First-principles data

| compound | case | theory | remark | result |
|---|---|---|---|---|
| amorphous SiO$_2$ with an amorphous Al$_2$O$_3$ overlayer | Al atom (bonded to 4 O at 1.71 to 1.86 Å; 2.3 Å from the defect's centre; 2.8 Å into the amorphous Al2O3 from the interface) at interstitial H (charge +1; 4.0 Å into the amorphous Al2O3 from the interface) in a stack | r2SCAN ΔSCF on HSE06 geometries | atoms' shifts narrowly missed their lab check; one small model of the interface; the frozen core made Al's shifts 12% off in test molecules | ΔE$_B$(Al 2p) referenced to the average line position inside the a-Al$_2$O$_3$ layer without the defect 1.40 eV |
| scandium-doped wurtzite AlN (41.7% of cation sites) | (0001) film, -1% biaxial strain, one Al$_{28}$Sc$_{20}$N$_{48}$ SQS, lowest-barrier unconstrained switching path found, 48 f.u. | DFT (PBEsol) | not checked against measurements | energy barrier to polarisation reversal, ΔE$_b$ 58.6 meV per formula unit |